DFT results

Compound & System & Theory & Remark & RA [fΩ m²] & Average electron reflection coefficient [%] & Landauer conductance per unit area [×10¹⁵ S/m²] \\
\hline
W/W via interface, bcc (110) on both sides, with 7 Si atoms/nm² at the interface & bottom-to-top order, close-packed directions parallel & PBEsol + Landauer transport & the same calculation in r2SCAN missed its lab check on sharp joins of pure metals; an idealized interface; a lower structure may exist & 1.47 & 56.8 & 0.3850 \\